compound & space group & method & result \\
\hline
LuI3 & R-3, no. 148 & r2SCAN+rVV10 & nearest neighbours (Lu–I) 2.97 Å \\
Mg3AsN & R-3c, no. 167 & r2SCAN shifted to the HSE06 gap & calculated onset above band gap 0.06 eV; onset of direct absorption at 10 per μm 2.76 eV; direct absorption at 589 nm 0.00 per μm; efficiency of an ideal solar cell 0.5 μm thick by direct absorption 15.6 % \\